DFT results

r2SCAN meta-GGA gives Al3MnCa3Si2 (P-62m) a spontaneous magnetization of 0.23 T and a spin polarization of the density of states at the Fermi level of -54 %.
r2SCAN meta-GGA gives AlPt6La2Ge (C2/m) an ε′(633 nm) of 0.16 and an imaginary part of the dielectric function at 633 nm of 26.
r2SCAN meta-GGA predicts that Co2Ru2Ir5 (P-1) has a bulk modulus B0 of 314 GPa.
r2SCAN meta-GGA gives Sn2Pt7YP2 (I4/mmm) a mean ε2 over 800–2500 nm (interband only, no Drude term) of 39.
r2SCAN meta-GGA predicts that Zn4YSr (P6/mmm) has a G of 28.4 GPa, a Young's modulus of 72.2 GPa, a Poisson's ratio ν of 0.27, a density of 5.42 g cm⁻³, a bulk modulus under hydrostatic loading of 51.2 GPa and an elastic anisotropy index Aᵁ of 0.88.
r2SCAN meta-GGA gives MnNb3 (Cmcm) a mean Bader charge on niobium atoms of 0.13 e and a mean Bader charge on manganese atoms of -0.39 e.
r2SCAN meta-GGA gives NiCo3Zr2 (R-3m) a spontaneous magnetization of 0.46 T and a spin polarization of the density of states at the Fermi level of -4 %.
r2SCAN meta-GGA predicts that CuMg2AlSe4 (I-42m) has a zz component of the Cu electric-field-gradient tensor in its principal axis system of 1.81 ×10²¹ V/m², an asymmetry parameter η of the Cu EFG tensor of 0.00, a magnitude of the Cu quadrupole coupling constant of 9.62 MHz, a highest ν_NQR(Cu) of 4.81 MHz, a zz component of the Mg electric-field-gradient tensor in its principal axis system of -0.36 ×10²¹ V/m² and an asymmetry parameter η of the Mg EFG tensor of 0.00.